Simulation summary

| formula | symmetry | case | method | remark | result |
|---|---|---|---|---|---|
| monoclinic HfO2 | #14 | (V_O + Al_Hf) complex, on the O site with 3 Hf neighbours at a mean 2.08 Å, net spin 1 μB at charge 0 and 0 μB at charge -1, in a metastable form at charge -1 | DD-r²SCAN | the host also self-traps holes; such values missed their lab check | emission FWHM at 0 K for hole capture in charge state -1 0.50 eV |
| low quartz (SiO2) | - | (O_i + Zr_Si) complex, net spin 1 μB at charge -1 and 0 μB at charge -2, in a metastable form at charge -2 | HISS | such values missed their lab check | vertical PL energy, conduction band electron captured by the defect at q = -1 1.46 eV; E_opt (vertical), electron photoionization to the conduction band from charge -2 6.35 eV; vertical emission energy for radiative hole capture at charge state -2 2.62 eV; vertical optical transition energy for hole ionization at q = -1 7.51 eV |
| B at the coincidence interface of Rh(111) with O-terminated α-quartz SiO2(0001) | - | one solute atom per 0.81 nm², matched at 13:4 surface cells, rotated by 13.9°, SiO2 strained by -1.5% and -1.5% | RPBE | not checked against measurements; an idealized interface, with no sites tried inside the SiO2 | ΔE_seg for the lowest-energy segregation site, bulk Rh interstitial reference (negative = attractive) -3.09 eV |
| interstitial In near a-SiO2 on a-InGaZnO4, model 2 | - | 2.3 Å into the amorphous InGaZnO4 from interface 1, bonded to 4 O at charge +3 | HISS | one site in one model; shallow levels aren't counted; includes a wider rearrangement of the stack; the defect moves or rebonds away from this site | equilibrium charge state over the entire bandgap of amorphous InGaZnO4 3 e |
| the reaction Ir(acac)(CO)2* → Ir(CO)2* + acac* on Ir(211) precovered with 4.4 Al per nm² | - | 1.82 nm² cell, acac: acetylacetonate | rev-vdW-DF2 | this method missed its lab check on clean surfaces' barriers; an adsorbed state may be short-lived; no saddle, as the path falls straight to the products | barrier along the proposed path, relative to the adsorbed reactant 0.08 eV |
| first transition state of F⁻-induced aqueous scission of the Si-Si bond in Si(SiH3)(OH)2-SiH3, a silicon cluster model | - | 6 further explicit waters, etchant at 1 mol/L, associative path; at this point: Si-F forms | ωB97M-V/SMD//B3LYP-D4 | - | Wiberg bond order (WBO) of the silicon–silicon bond to the leaving group 0.87; IAO charge on the central Si atom 1.12 e; charge of the departing Si atom in the intrinsic atomic orbital basis 0.26 e; Wiberg bond index of the forming Si–F bond 0.21 |
| amorphous GaZnO_x (Ga/Zn = 1/2) | - | O atom (neighbours Ga at 1.80 Å (which has 4 O), Zn at 1.91 Å (4 O), Zn at 1.92 Å (4 O)), defect-free, quenched sample 5, 1 eV broadening, energy scale calibrated to ZnO's measured peak | r²SCAN with half a core hole | not checked against measurements; a learned potential made the glass | O K-edge XANES peak height (absolute cross section, peak 1 of 2) 0.71 Mb; σ_abs at O K-edge peak 2 of 2 1.08 Mb |
| Al(N(CH3)2)(dmap) adsorbed on Al-terminated NiAl(100) | - | dmap: 1-dimethylamino-2-propoxide | RPBE//rev-vdW-DF2 | the same calculation in rev-vdW-DF2 missed its lab check | ΔE_form, energy zero set by solid Al and CH4, H2O, NH3 and H2 gases 5.71 eV |
| the gas-phase abstraction RhCl(CO)2 + GeH3 → Rh(CO)2 + GeH3Cl | - | - | r²SCAN-D4//ωB97X-D3(BJ) | the same calculation in ωB97M-V missed its lab check on transition metals' reaction enthalpies | reaction enthalpy ΔHr (298 K) -4.3 kJ mol⁻¹ |
| Au at the Σ13 (320)[001] symmetric tilt grain boundary in fcc Cu | - | substituting on the most compressed Cu site, one solute atom per 0.69 nm² | r2SCAN | this method missed its lab check | segregation energy from substitutional solution in bulk copper (negative when the solute is bound) 0.10 eV |
| 4H-SiC | P63mc | C on Si's site next to Cl on C's site, in its lowest form at each charge | HSE06 | not checked against measurements | minimum principal component of the elastic dipole tensor, charge state +2, Fermi level at the valence band maximum (positive for expansion) -8.8 eV; intermediate principal value of the elastic dipole tensor (positive = expansive) for charge state +2, Fermi level at the VBM 0.8 eV; elastic dipole tensor, max. principal value (q = +2, EF at VBM, > 0 for expansion) 16.6 eV |
| ferroelectric orthorhombic (Pca2_1) Hf0.5Zr0.5O2(111) sandwiched between short-circuited Pt(111) electrodes | - | 6 cation planes thick, ordered alloy, fcc Pt strained to fit the film, abrupt single-domain model, polarization counted from cubic fluorite, with 1 O removed for each outermost cation at its top interface, polarized toward the top interface | TASK on r²SCAN+rVV10 geometries | not checked against measurements; an electrode reconstructed; the film became polar in the plane at an interface | electric field in the film perpendicular to the interfaces (positive in the polarisation direction) -7.9 MV/cm |
| amorphous GaZnO_x (Ga/Zn = 5/1) | - | O atom (neighbours Ga at 1.78 Å (which has 4 O), Ga at 1.82 Å (4 O); 2.51 Å from the defect) at an O vacancy with two H 3.8 and 4.0 Å away (charge +1; as unbonded H and H on metal; the missing O was bonded to 3 Ga; the metals nearest to the vacant site are Ga at 1.7 Å, Ga at 2.1 Å, Ga at 2.5 Å, Ga at 3.0 Å and Ga at 3.4 Å) | HSE06 on r²SCAN geometries | a learned potential made the glass; this form is never the stable one in HSE06 | s-orbital spin population in the atom's PAW sphere 0.002 electrons; p-electron spin moment of the atom within its PAW sphere 0.061 electrons |
| hydrogen-terminated Si(001)-2×1 surface | - | reaction GeH3SiH3(g) + H* → SiH3* + GeH4(g) (exchange with a surface group; the molecule's Si atom gives one of its own H atoms to the leaving group, and takes the surface's) at a surface Ge atom next to Si, 2.36 nm² cell | transition-state theory on HSE06-D3(BJ)//r²SCAN+rVV10 with a ωB97M-V cluster correction | not checked against measurements | log10 of the rate constant (s⁻¹) for reaction from the adsorbed state at 800 °C 3.5; log10 of the rate constant (s⁻¹) for reaction from the adsorbed state at 1000 °C 5.0 |
| hydroxylated hexagonal La2O3(0001) (10.0 OH/nm²) | - | C atom (in C2H5Al; bonded to 2 H, C and Al) of the adsorbed product of the step O-H* + O-AlEt2* → (O)2AlEt* + C2H6 (earlier: AlEt3 monomer binds at O-H and loses Et as C2H6), coverage 0.83 per nm² | r²SCAN on r²SCAN+rVV10 geometries | one of several forms of this termination; the surface is metastable, as it has a lower form; the product may have lower forms | initial-state Bader charge of C (no core hole) -0.60 e |
| Mo2C | Pbcn | S migration by the interstitial mechanism, at rest S takes a site of C and pushes that atom out, in the fastest direction, along [001], under 1 bar of S2, as if the solution stayed dilute and no compound formed | r²SCAN+rVV10 + harmonic transition-state theory on rescaled r²SCAN geometries and vibrations | not checked against measurements; the lowest interstitial has a host atom off its site, which may take a high barrier to reach; in the undisturbed crystal it would dissolve less, bind to vacancies more strongly and perhaps move faster; one saddle of the network is mostly a move of host atoms, with an assumed prefactor; reaching this path from the most stable site may cost more | log₁₀ of the permeability Φ (atoms m⁻¹ s⁻¹) at 100 °C -29.1; log₁₀ of the permeability Φ (atoms m⁻¹ s⁻¹) at 400 °C -8.5; log₁₀ of the permeability Φ (atoms m⁻¹ s⁻¹) at 800 °C 1.1 |
| ethylenediamine-assisted Si–O hydrolysis step in the aqueous etching of SiO2 (modeled by the Si(OSiH3)3-OH cluster) | - | 3 further explicit waters, etchant at 1 mol/L, an alternative to the lowest path found, associative path | LC-ωPBE-D3(BJ)/SMD//B3LYP-D4 | this method missed its lab check | overall free-energy barrier ΔG‡ (25 °C, largest climb from the reactants or any earlier minimum) 60.1 kJ mol⁻¹ |
| rutile SnO2 | #136 | C_O, net spin 1 μB at charge +3 and 0 μB at charge +2 | HSE06 | it has rearranged away from the named sites; the same atoms are lower as another defect; one vibration describes it poorly; such barriers missed their lab check, and real ones can be far lower | classical hole trapping barrier from configuration-coordinate potential energy curves, defect charge +2 before capture 0.03 eV |
| InGaZnO4 (amorphous, low density, 5.24 g/cm³) | - | Ga atom (with a share of the trapped electrons; neighbours O at 1.86, 1.89 and 1.95 Å; nearest metal Ga at 2.58 Å; 1.44 Å from the defect) at an O vacancy with one H 2.1 Å away (charge -1; as H on metal; the missing O was bonded to 2 Ga and 1 Zn; the metals nearest to the vacant site are Ga at 1.4 Å, Ga at 1.4 Å, Zn at 1.9 Å, Ga at 3.8 Å and In at 3.8 Å) | r²SCAN ΔSCF | not checked against measurements; a learned potential made the glass; metals trap two of the electrons, and in HSE06 such forms are almost never as stable as charge +1; without the cell's charged background, about 0.2 eV higher per unit of positive charge | EB(Ga 2p) − ⟨EB(Ga 2p, defect-free film)⟩ -0.41 eV |
| amorphous InZnO_x (In/Zn = 1/5) | - | O atom (bonded to 1 In and 3 Zn; 2.75 Å from the defect) (the lower in coupling of 2 such) at an O vacancy holding two H (charge 0; as two H on metals; the missing O was bonded to 4 Zn; nearest metals Zn at 1.9 Å, Zn at 1.9 Å, Zn at 2.3 Å, Zn at 2.4 Å and Zn at 3.1 Å) | r2SCAN | such values missed their lab check; a learned potential made the glass | ¹⁷O quadrupolar coupling constant C_Q -2.44 MHz; quadrupolar asymmetry parameter ηQ 0.58 |
| zinc-blende GaP | - | (V_Ga + S_P) complex, charge 0, spin 1, about C3v symmetry, nucleus: Ga with 4 P at 2.36 to 2.37 Å, 4.63 Å from the atom with the most spin, mean of 3 alike | HSE06 | the isotropic part lacks core polarization | isotropic hf interaction constant a of ⁶⁹Ga -5.02 MHz; b(⁶⁹Ga) (axial hf term, A∥ = a + 2b) -0.13 MHz |
| amorphous GaZnO_x (Ga/Zn = 1/1) | - | O atom (of those within 4 Å) whose 1s level changes most at interstitial H (charge -1) | LAK ΔSCF on r²SCAN geometries | not checked against measurements; a learned potential made the glass; without the cell's charged background, about 0.2 eV higher per unit of positive charge; some sites aren't minima in HSE06; some sites include a lasting rearrangement of the glass; most sites probably have a lower form | mean O 1s binding energy of 34 sites minus that of all O atoms in the defect-free film -0.40 eV; O 1s chemical shift with respect to the average O 1s binding energy in the defect-free film, lowest of 34 sites -1.41 eV; Eb(O 1s, highest of 34 sites) − Eb(O 1s, defect-free film mean) 0.62 eV; O 1s core-level binding energy shift relative to the O average in the defect-free film, averaged over the 9 sites bonded to 2 Ga and 1 Zn -0.42 eV; O 1s core-level binding energy shift relative to the O average in the defect-free film, averaged over the 6 sites bonded to 2 Ga and 2 Zn -0.32 eV; O 1s core-level binding energy shift relative to the O average in the defect-free film, averaged over the 8 sites bonded to 1 Ga and 2 Zn -0.74 eV |
| tetragonal PbTiO3 | P4mm | interstitial Pd | r²SCAN with HSE06 band edges | a lower state may be missing; a charge may not be stable; such peaks were too low in GaN | emission maximum assuming radiative hole capture by a center of charge +1 1.00 eV |
| reaction Zr(C2H5)CpCl2* + H* → ZrCpCl2* + C2H6* on Al-terminated D023-ZrAl3(110) | - | - | RPBE//rev-vdW-DF2 | this method puts whole depositions too far uphill; a bond is so stretched that an adsorbate may be little more than its pieces | ΔE_rxn (species adsorbed separately) -1.20 eV |